We ran r2SCAN meta-GGA on orthorhombic SnIrO4 (Cmmm) and found that its Fermi-level DOS projected onto Sn 5s orbitals (per eV per Sn atom) is 0.006, its Fermi-level DOS projected onto Sn 5p orbitals (per eV per Sn atom) is 0.009, its Fermi-level DOS projected onto Ir 5d orbitals (per eV per Ir atom) is 0.50 and its Fermi-level DOS projected onto O 2p orbitals (per eV per O atom) is 0.075.
We ran r2SCAN meta-GGA on CaPt2ZnGa (I-4m2) and found that its Fermi-level DOS projected onto Ca 3d orbitals (per eV per Ca atom) is 0.23, its Fermi-level DOS projected onto Pt 5d orbitals (per eV per Pt atom) is 0.24, its Fermi-level DOS projected onto Zn 3d orbitals (per eV per Zn atom) is 0.010, its Fermi-level DOS projected onto Ga 4s orbitals (per eV per Ga atom) is 0.085 and its Fermi-level DOS projected onto Ga 4p orbitals (per eV per Ga atom) is 0.49.
When Zr2MoPd (P4/mmm) is calculated with r2SCAN meta-GGA, the Fermi-level DOS projected onto Zr 4d orbitals (per eV per Zr atom) is 0.48, the Fermi-level DOS projected onto Mo 4d orbitals (per eV per Mo atom) is 0.96 and the Fermi-level DOS projected onto Pd 4d orbitals (per eV per Pd atom) is 0.13.
When hexagonal EuTl3 (P6_3/mmc) is calculated with r2SCAN meta-GGA, the Fermi-level DOS projected onto Eu 5d orbitals (per eV per Eu atom) is 0.61, the Fermi-level DOS projected onto Eu 4f orbitals (per eV per Eu atom) is 0.38, the Fermi-level DOS projected onto Tl 6s orbitals (per eV per Tl atom) is 0.080 and the Fermi-level DOS projected onto Tl 6p orbitals (per eV per Tl atom) is 0.47.
When monoclinic Zr4Ti2C3Sb3 (C2/c) is calculated with r2SCAN meta-GGA, the Fermi-level DOS projected onto Zr 4d orbitals (per eV per Zr atom) is 0.60, the Fermi-level DOS projected onto Ti 3d orbitals (per eV per Ti atom) is 0.90, the Fermi-level DOS projected onto C 2p orbitals (per eV per C atom) is 0.084, the Fermi-level DOS projected onto Sb 5s orbitals (per eV per Sb atom) is 0.024 and the Fermi-level DOS projected onto Sb 5p orbitals (per eV per Sb atom) is 0.54.
We ran r2SCAN meta-GGA on triclinic Fe4Pd7Pt (P-1) and found that its Fermi-level DOS projected onto Fe 3d orbitals (per eV per Fe atom) is 0.90, its Fermi-level DOS projected onto Pd 4d orbitals (per eV per Pd atom) is 0.35 and its Fermi-level DOS projected onto Pt 5d orbitals (per eV per Pt atom) is 0.66.
When tetragonal LaIr2B2N (I4/mmm) is calculated with r2SCAN meta-GGA, the Fermi-level DOS projected onto La 5d orbitals (per eV per La atom) is 0.24, the Fermi-level DOS projected onto La 4f orbitals (per eV per La atom) is 0.035, the Fermi-level DOS projected onto Ir 5d orbitals (per eV per Ir atom) is 0.17, the Fermi-level DOS projected onto B 2p orbitals (per eV per B atom) is 0.091 and the Fermi-level DOS projected onto N 2p orbitals (per eV per N atom) is 0.074.
When rhombohedral Sc4CoIr2Zn (R-3m) is calculated with r2SCAN meta-GGA, the Fermi-level DOS projected onto Sc 3d orbitals (per eV per Sc atom) is 0.30, the Fermi-level DOS projected onto Co 3d orbitals (per eV per Co atom) is 0.21, the Fermi-level DOS projected onto Ir 5d orbitals (per eV per Ir atom) is 0.23 and the Fermi-level DOS projected onto Zn 3d orbitals (per eV per Zn atom) is 0.012.